Simulation summary

Ti2AgAl3 [No. 65], +1.5% equibiaxial strain in (010), other strain components zero by EAM (force field) (remark: doubtful: it relaxed to a cell whose proportions differ from the given one's by over 8%) → elastic strain energy 3.291 meV atom⁻¹, direction-averaged in-plane stress σip (positive for tension) 1.948 GPa